[rev-vdW-DF2] SnPtO4 (Cmmm), -1.5% biaxial strain in the (100) plane: energy relative to the unstrained cell = 9.769 meV/atom, mean in-plane stress, positive in tension = -8.750 GPa
[MACE-MPA-0 (machine-learned potential)] DyCuNiGe₂ (I-4m2, No. 119), -3% [100] uniaxial strain: energy relative to the unstrained cell = 5.814 meV/atom, uniaxial stress, positive in tension = -3.657 GPa
[MACE-MPA-0+D3(BJ) (machine-learned potential)] Hg₃Zn₃Se₄Te₂ (P3m1, No. 156), -3% [0001] uniaxial strain: energy relative to the unstrained cell = 4.926 meV/atom, uniaxial stress, positive in tension = -1.835 GPa
[PET-MAD-S 1.6 (machine-learned potential)] BaSrGa6AlIn (Imm2), -1% biaxial strain in the (010) plane: energy relative to the unstrained cell = 1.473 meV/atom, mean in-plane stress, positive in tension = -1.042 GPa
[PET-OMat-S (machine-learned potential)] SrCu₃Ge₄O₁₂ (Im-3, No. 204), +1% (001) biaxial strain: energy relative to the unstrained cell = 2.366 meV/atom, mean in-plane stress, positive in tension = 3.714 GPa
[r2SCAN-L] SrMgSn2Se4 (Cmmm), +3% biaxial strain in the (100) plane, other dimensions held: energy relative to the unstrained cell = 15.32 meV/atom, mean in-plane stress, positive in tension = 3.087 GPa
[rVV10] C₂N₂S (Pbca, No. 61), +3% (100) biaxial strain: energy relative to the unstrained cell = 2.057 meV/atom, mean in-plane stress, positive in tension = 0.619 GPa
[MACE-MPA-0+D3(BJ) (machine-learned potential)] ScAl₆GaN₈ (P3m1, No. 156), +3.6% [0001] uniaxial strain: energy relative to the unstrained cell = 11.72 meV/atom, uniaxial stress, positive in tension = 9.894 GPa
[PET-OMat-S (machine-learned potential)] MoReSe4, sheet, -0.5% uniaxial strain along a shortest lattice vector: energy relative to the unstrained cell = 0.227 meV/atom, uniaxial stress, positive in tension = -0.388 N/m
[PET-OMAD-S (machine-learned potential)] Cs₂KRbMg₂Cd₂Sb₄ (Fmm2, No. 42), uniaxial [100] strain of +2.4%, laterally clamped: energy relative to the unstrained cell = 2.513 meV/atom, uniaxial stress, positive in tension = 0.972 GPa
[PET-OMat-S (machine-learned potential)] Zr₃Fe₂Cu (Cmmm, No. 65), +1% (001) biaxial strain: energy relative to the unstrained cell = 2.029 meV/atom, mean in-plane stress, positive in tension = 2.020 GPa
[CHGNet 0.3.0 (machine-learned potential)] CoNi₅ (P-62m, No. 189), (0001)-plane biaxial strain: +2%, cell clamped out of plane: energy relative to the unstrained cell = 10.67 meV/atom, mean in-plane stress, positive in tension = 7.231 GPa
[MEAM (force field)] MnFe₆ (C2/m, No. 12), +2% [010] uniaxial strain (remark: not the ground state): energy relative to the unstrained cell = 1.586 meV/atom, uniaxial stress, positive in tension = 1.934 GPa
[MACE-MPA-0 (machine-learned potential)] Fe₄CoNi₃ (P4mm, No. 99), (100)-plane biaxial strain: +3%, cell clamped out of plane: energy relative to the unstrained cell = 26.70 meV/atom, mean in-plane stress, positive in tension = 11.64 GPa
[rev-vdW-DF2] ordered WSe₁.₂₅S₀.₇₅ (Cm, No. 8), -0.75% [010] uniaxial strain: energy relative to the unstrained cell = 0.737 meV/atom, uniaxial stress, positive in tension = -1.534 GPa
[MACE-MPA-0 (machine-learned potential)] YbPt5 (P6/mmm), +1.6% uniaxial strain along [0001]: energy relative to the unstrained cell = 3.467 meV/atom, uniaxial stress, positive in tension = 3.763 GPa